r2SCAN shifted to the HSE06 gap + spin-orbit coupling gives AcH$_{2}$IO$_{2}$ (#11) an onset of direct absorption at 1 per μm of 4.92 eV, a calculated onset above band gap of 0.48 eV, an onset of direct absorption at 10 per μm of 5.64 eV, a direct absorption at 589 nm of 0.00 per μm and an efficiency of an ideal solar cell 0.5 μm thick by direct absorption of 0.0 %.
r2SCAN shifted to the HSE06 gap gives CaEuO$_{7}$P$_{2}$ (#2) an onset of direct absorption at 1 per μm of 3.73 eV, a calculated onset above band gap of 0.48 eV, an onset of direct absorption at 10 per μm of 9.77 eV, a direct absorption at 589 nm of 0.00 per μm and an efficiency of an ideal solar cell 0.5 μm thick by direct absorption of 0.8 %.
r2SCAN shifted to the HSE06 gap predicts that CeSc2WO8 (Cmmm) has an onset of direct absorption at 1 per μm of 3.91 eV, a calculated onset above band gap of 0.32 eV, an onset of direct absorption at 10 per μm of 4.76 eV, a direct absorption at 589 nm of 0.00 per μm and an efficiency of an ideal solar cell 0.5 μm thick by direct absorption of 0.2 %.
r2SCAN+U+rVV10 shifted to the HSE06 gap predicts that NaPbMnBr5 (C2/c) has an onset of direct absorption at 1 per μm of 4.11 eV, a calculated onset above band gap of 0.01 eV, an onset of direct absorption at 10 per μm of 4.41 eV, a direct absorption at 589 nm of 0.00 per μm and an efficiency of an ideal solar cell 0.5 μm thick by direct absorption of 0.0 %.
r2SCAN+rVV10 shifted to the HSE06 gap gives Cl$_{2}$I$_{2}$Rb$_{2}$Sr (#139) an onset of direct absorption at 1 per μm of 4.99 eV, a calculated onset above band gap of 0.04 eV, an onset of direct absorption at 10 per μm of 5.90 eV, a direct absorption at 589 nm of 0.00 per μm and an efficiency of an ideal solar cell 0.5 μm thick by direct absorption of 0.0 %.
r2SCAN+rVV10 shifted to the HSE06 gap predicts that C$_{5}$H$_{4}$Br$_{2}$CuN (#14) has an onset of direct absorption at 1 per μm of 3.16 eV, a calculated onset above band gap of 0.29 eV, an onset of direct absorption at 10 per μm of 3.53 eV, a direct absorption at 589 nm of 0.00 per μm and an efficiency of an ideal solar cell 0.5 μm thick by direct absorption of 2.7 %.
r2SCAN shifted to the HSE06 gap gives rhombohedral Na₃Ag(NO₃)₄ (R32) an onset of direct absorption at 1 per μm of 4.85 eV, a calculated onset above band gap of 0.61 eV, an onset of direct absorption at 10 per μm of 5.14 eV, a direct absorption at 589 nm of 0.00 per μm and an efficiency of an ideal solar cell 0.5 μm thick by direct absorption of 0.0 %.
r2SCAN+rVV10 shifted to the HSE06 gap gives HKRb$_{2}$Te (#123) an onset of direct absorption at 1 per μm of 3.69 eV, a calculated onset above band gap of 0.43 eV, an onset of direct absorption at 10 per μm of 3.90 eV, a direct absorption at 589 nm of 0.00 per μm and an efficiency of an ideal solar cell 0.5 μm thick by direct absorption of 0.5 %.
r2SCAN+rVV10 shifted to the HSE06 gap gives C$_{14}$H$_{14}$O$_{7}$Zn (#4) an onset of direct absorption at 1 per μm of 3.59 eV, a calculated onset above band gap of 0.00 eV, an onset of direct absorption at 10 per μm of 3.98 eV, a direct absorption at 589 nm of 0.00 per μm and an efficiency of an ideal solar cell 0.5 μm thick by direct absorption of 0.9 %.
r2SCAN shifted to the HSE06 gap gives Lu2Si2O7 (P43212) an onset of direct absorption at 1 per μm of 7.21 eV, a calculated onset above band gap of 0.18 eV, an onset of direct absorption at 10 per μm of 7.89 eV, a direct absorption at 589 nm of 0.00 per μm and an efficiency of an ideal solar cell 0.5 μm thick by direct absorption of 0.0 %.
r2SCAN+rVV10 shifted to the HSE06 gap gives potassium tetrachlorogallate (#62) an onset of direct absorption at 1 per μm of 6.14 eV, a calculated onset above band gap of 0.11 eV, an onset of direct absorption at 10 per μm of 6.59 eV, a direct absorption at 589 nm of 0.00 per μm and an efficiency of an ideal solar cell 0.5 μm thick by direct absorption of 0.0 %.
r2SCAN+rVV10 shifted to the HSE06 gap predicts that KS$_{2}$SeSiTl (#12) has an onset of direct absorption at 1 per μm of 3.06 eV, a calculated onset above band gap of 0.38 eV, an onset of direct absorption at 10 per μm of 3.46 eV, a direct absorption at 589 nm of 0.00 per μm and an efficiency of an ideal solar cell 0.5 μm thick by direct absorption of 3.5 %.
r2SCAN shifted to the HSE06 gap predicts that BaEuLiO$_{3}$ (#63) has an onset of direct absorption at 1 per μm of 3.67 eV, a calculated onset above band gap of 0.33 eV, an onset of direct absorption at 10 per μm of 3.82 eV, a direct absorption at 589 nm of 0.00 per μm and an efficiency of an ideal solar cell 0.5 μm thick by direct absorption of 0.6 %.
r2SCAN shifted to the HSE06 gap gives CuF$_{6}$PbTl$_{2}$ (#2) an onset of direct absorption at 1 per μm of 4.17 eV, a calculated onset above band gap of 0.07 eV, an onset of direct absorption at 10 per μm of 4.87 eV, a direct absorption at 589 nm of 0.00 per μm and an efficiency of an ideal solar cell 0.5 μm thick by direct absorption of 0.0 %.
r2SCAN shifted to the HSE06 gap predicts that La3GdHf4O14 (R-3m) has an onset of direct absorption at 1 per μm of 5.93 eV, a calculated onset above band gap of 0.24 eV, an onset of direct absorption at 10 per μm of 6.84 eV, a direct absorption at 589 nm of 0.00 per μm and an efficiency of an ideal solar cell 0.5 μm thick by direct absorption of 0.0 %.
r2SCAN+rVV10 shifted to the HSE06 gap gives Ag$_{2}$Cl$_{6}$CsSb (#146) an onset of direct absorption at 1 per μm of 4.03 eV, a calculated onset above band gap of 0.12 eV, an onset of direct absorption at 10 per μm of 4.25 eV, a direct absorption at 589 nm of 0.00 per μm and an efficiency of an ideal solar cell 0.5 μm thick by direct absorption of 0.0 %.